Calculated properties

* ZrSnO4 (P-3m1), +0.75% biaxial strain in the (0001) plane: LDA E_strain 1.936 meV atom⁻¹, average in-plane stress (σxx + σyy)/2 (tensile > 0) 3.141 GPa
* InScAl2N4 (P3m1), +2% biaxial strain in the (10-10) plane: HSE06 (remark: doubtful: it includes the strain energy of another functional's geometry) E_strain 18.63 meV atom⁻¹
* CaCu5 (P6/mmm), +1.5% biaxial strain in the (0001) plane: PET-OMAD-S (machine-learned potential) E_strain 3.036 meV atom⁻¹, average in-plane stress (σxx + σyy)/2 (tensile > 0) 2.204 GPa
* Ge6SeTe5 (Cm), -2% biaxial strain in the (001) plane: LDA E_strain 4.553 meV atom⁻¹, average in-plane stress (σxx + σyy)/2 (tensile > 0) -1.233 GPa
* Fe2Pt3PdNi2 (Pmm2), -2.4% uniaxial strain along [001]: MACE-MPA-0 (machine-learned potential) E_strain 4.029 meV atom⁻¹, uniaxial stress (+ tensile, − compressive) -3.763 GPa
* Na3AsS4 (P-421c), +2.4% biaxial strain in the (100) plane: PBE E_strain 2.928 meV atom⁻¹, average in-plane stress (σxx + σyy)/2 (tensile > 0) 0.991 GPa
* Ni8GeSi7 (Pm), +2% biaxial strain in the (100) plane: MACE-MPA-0 (machine-learned potential) E_strain 6.836 meV atom⁻¹, average in-plane stress (σxx + σyy)/2 (tensile > 0) 4.298 GPa
* ZrTiS6, 2D sheet, +4.5% biaxial strain in its plane: PET-OMAD-S+D3(BJ) (machine-learned potential) E_strain 31.07 meV atom⁻¹, mean normal membrane stress (tension positive) 4.699 N/m
* VSiC2 (P63mc), -0.75% uniaxial strain along [1-100]: MACE-MPA-0 (machine-learned potential) E_strain 0.455 meV atom⁻¹, uniaxial stress (+ tensile, − compressive) -1.704 GPa
* HfTiC2 (C2/m), +2.4% biaxial strain in the (100) plane: PET-OMAD-S (machine-learned potential) E_strain 18.06 meV atom⁻¹, average in-plane stress (σxx + σyy)/2 (tensile > 0) 10.66 GPa
* GeSe2 (I-42d), +4.5% uniaxial strain along [001]: LDA (remark: doubtful: it relaxed to a cell whose proportions differ from the given one's by over 8%) E_strain 2.546 meV atom⁻¹, uniaxial stress (+ tensile, − compressive) 0.889 GPa
* paraelectric LiNbO3 (R-3c), -3% biaxial strain in the (0001) plane: PBEsol E_strain 19.00 meV atom⁻¹, average in-plane stress (σxx + σyy)/2 (tensile > 0) -9.609 GPa
* Hf2GeSiTe2 (P-4m2), +3% biaxial strain in the (001) plane: PET-MAD-S 1.6 (machine-learned potential) (remark: doubtful: it relaxed to a cell whose proportions differ from the given one's by over 8%) E_strain 20.66 meV atom⁻¹, average in-plane stress (σxx + σyy)/2 (tensile > 0) 4.362 GPa
* CdMgSn2O6 (R3), +1.2% biaxial strain in the (11-20) plane: r²SCAN+D3(BJ) (remark: doubtful: it includes the strain energy of another functional's geometry) E_strain 9.778 meV atom⁻¹
* LuLaTe6, 2D sheet, +0.75% biaxial strain in its plane: PBE E_strain 1.471 meV atom⁻¹, mean normal membrane stress (tension positive) 1.259 N/m
* Ge2PtS3Se3, 2D sheet, +0.5% biaxial strain in its plane: PBE E_strain 0.463 meV atom⁻¹, mean normal membrane stress (tension positive) 0.509 N/m
* Sr3ZrTi2O9 (P-3m1), +1.5% biaxial strain in the (11-20) plane: rigid-ion Morse (force field) E_strain 5.723 meV atom⁻¹, average in-plane stress (σxx + σyy)/2 (tensile > 0) 4.665 GPa
* HfSi2O6 (C2), +0.8% biaxial strain in the (001) plane: PET-OMAD-S (machine-learned potential) E_strain 0.378 meV atom⁻¹, average in-plane stress (σxx + σyy)/2 (tensile > 0) 0.483 GPa
* Hg3S2Se (C2), +1% biaxial strain in the (001) plane: PET-OMAD-S+D3(BJ) (machine-learned potential) E_strain 0.638 meV atom⁻¹, average in-plane stress (σxx + σyy)/2 (tensile > 0) 0.466 GPa
* Ga5AlAs6 (P3m1), +1.6% uniaxial strain along [1-100], other dimensions held: GFN1-xTB (tight binding) E_strain 1.710 meV atom⁻¹, uniaxial stress (+ tensile, − compressive) 1.502 GPa
* WSeTe, 2D sheet, +1.5% biaxial strain in its plane: r2SCAN E_strain 6.081 meV atom⁻¹, mean normal membrane stress (tension positive) 1.854 N/m
* 1T-SnSe2 (P-3m1), +0.5% uniaxial strain along [11-20]: PBE+D3(BJ) E_strain 0.175 meV atom⁻¹, uniaxial stress (+ tensile, − compressive) 0.434 GPa
* C15 NbCo2 (Fd-3m), +3% biaxial strain in the (001) plane: PET-OMat-S (machine-learned potential) E_strain 21.93 meV atom⁻¹, average in-plane stress (σxx + σyy)/2 (tensile > 0) 8.774 GPa
* In3GaTe4 (I422), +1.5% biaxial strain in the (001) plane: vdW-DF E_strain 2.118 meV atom⁻¹, average in-plane stress (σxx + σyy)/2 (tensile > 0) 0.473 GPa
* Ta2W2MoN5 (P3m1), +1.6% biaxial strain in the (0001) plane: PBEsol E_strain 11.09 meV atom⁻¹, average in-plane stress (σxx + σyy)/2 (tensile > 0) 10.89 GPa
* BiSbSe3, sheet, +2% uniaxial strain along a shortest lattice vector, other dimensions held: LDA E_strain 2.595 meV atom⁻¹, σ2D (uniaxial, tensile positive) 1.409 N/m
* NbSnSe2Te2, 2D sheet, +2.4% biaxial strain in its plane: SevenNet-l3i5 (machine-learned potential) E_strain 6.519 meV atom⁻¹, mean normal membrane stress (tension positive) 0.915 N/m
* InGaSb2 (P3m1), -3% biaxial strain in the (0001) plane, other dimensions held: PW91 E_strain 21.84 meV atom⁻¹, average in-plane stress (σxx + σyy)/2 (tensile > 0) -3.515 GPa
* CaFCl (P4/nmm), +1.5% biaxial strain in the (001) plane: r²SCAN+D3(BJ) E_strain 1.735 meV atom⁻¹, average in-plane stress (σxx + σyy)/2 (tensile > 0) 1.254 GPa
* Cd3Zn2S3Se2 (Cm), +2.25% uniaxial strain along [001], other dimensions held: Stillinger-Weber (force field) E_strain 4.433 meV atom⁻¹, uniaxial stress (+ tensile, − compressive) 2.585 GPa
* In2PAs (I-42d), +1.5% uniaxial strain along [001]: PET-MAD-S 1.6 (machine-learned potential) E_strain 1.130 meV atom⁻¹, uniaxial stress (+ tensile, − compressive) 0.811 GPa
* SrTiO3 (R3m), +1.5% biaxial strain in the (11-20) plane: rev-vdW-DF2 (remark: doubtful: the cells may differ in a second way, such as a distortion that only some of them made, so their differences needn't come from the stated change) E_strain 5.208 meV atom⁻¹